Computed values

* vacuum-separated Hf0.5Zr0.5O2 (010) slab containing 6 cation planes and constructed from the non-centrosymmetric orthorhombic structure (space group Pca2_1), polar along c, Hf and Zr ordered in alternate layers, after adsorption of 1 HCl on each face of the 27 Å² cell: HSE06 on r²SCAN+rVV10 geometries (remark: not checked against measurements; sensitive to the arrangement of H; the k-mesh can miss a band edge) ionisation energy (mean of both faces) 8.45 eV, electron affinity (mean of both faces) 3.45 eV, theoretical band gap (counting any surface states) 5.0 eV
* P42/nmc-phase ZrO2 whose cation sites are 3.12% Ba and whose O sites are 1.56% vacant, the vacancies compensating the dopant, Zr31BaO63 SQS supercell, one configuration, matched to the polar phase's (001) plane at -1% biaxial strain, own lowest-energy orientation: r²SCAN (remark: the same calculation in r2SCAN+rVV10 missed its lab check; linear only in small fields) mean static permittivity (at fixed strain) 50.8, static permittivity normal to the film (at fixed strain, with its fourfold axis in the film's plane) 65.1, lowest principal static permittivity (at fixed strain) 20.8, middle principal static permittivity (at fixed strain) 60.9, highest principal static permittivity (at fixed strain) 70.7
* bare rutile TiO2(110), surface Ti atom (bonded to 5 O; 1.4 Å below the surface's top heavy atom; one of 6 alike): PBEsol ΔSCF on r²SCAN+rVV10 geometries (remark: less sure, as electrons probably drifted into a level that the hole pulls down; less sure for a transition metal in a compound) core-level Ti 2p3/2 binding-energy shift (relative to the substrate's own line) 0.05 eV
* an adatom of O on free-standing monolayer 1T-PtS2: rev-vdW-DF2 (remark: not checked against measurements) formation energy when neutral (from O2 gas) -1.00 eV
* the gas-phase ion-pair formation e⁻ + POF2 → PF2⁺ + O⁻ + e⁻: B2GP-PLYP-D3(BJ)//ωB97X-D3(BJ) (remark: not checked against measurements) thermochemical threshold energy at 0 K 12.56 eV
* As substituting for Si at the Σ5 (310)[001] symmetric tilt grain boundary in diamond-cubic Si, charge +1, one solute atom per 0.94 nm²: DD-PBE0 (remark: not checked against measurements; no finite-size charge correction) segregation energy from a substitutional site in bulk Si (negative if bound) (most stable site) -0.13 eV
* gas-phase reaction SbCl2(OtBu) → SbCl2 + OtBu: r²SCAN-D4//PBE0-D3(BJ) (remark: not checked against measurements) bond dissociation enthalpy at 298 K 286.4 kJ/mol
* polar orthorhombic (Pca21) ZrO2 with 6.25% Si on the cation sites, the dopants filling adjacent cation planes in turn, normal to the b axis, stress-free Zr30Si2O64 supercell, lowest-barrier unconstrained polarization reversal pathway found in 32 f.u.: HSE06 on r²SCAN+rVV10 geometries (remark: not checked against measurements) switching barrier 53.8 meV per formula unit
* C2H2 on Si-terminated TaSi2(10-12): optB88-vdW//rev-vdW-DF2 (remark: the same calculation in rev-vdW-DF2 missed its lab check on binding energies) harmonic free energy of adsorption at 10 Pa (200 °C) -1.28 eV, harmonic free energy of adsorption at 10 Pa (300 °C) -1.01 eV, harmonic free energy of adsorption at 10 Pa (400 °C) -0.75 eV
* (OH + H)/Ge(100)-(2×1) with one pair on every dimer and all pairs oriented alike along the row, band of the bend of GeH bonded to three Ge (8 modes per cell), simulation cell of 1.3 nm²: rev-vdW-DF2 (remark: not checked against measurements) infrared intensity (per cell, field normal to the surface) 3.5 km/mol
* reaction H2O* + Cl* → HCl* + OH* on Si/Ti-terminated C54-TiSi2(131) (axes a < b < c): optB88-vdW//rev-vdW-DF2 (remark: the same calculation in rev-vdW-DF2 missed its lab check; freeing the products takes more than this barrier; a reactant or product has no intact minimum) activation barrier from the separately adsorbed reactants 1.31 eV
* the gas-phase dissociative ionization e⁻ + Si(OH)3(OEt) → Si(OH)3 + OEt⁺ (rearranged) + 2 e⁻: ωB97M-V//ωB97X-D3(BJ) (remark: not checked against measurements) thermochemical threshold energy at 0 K 11.58 eV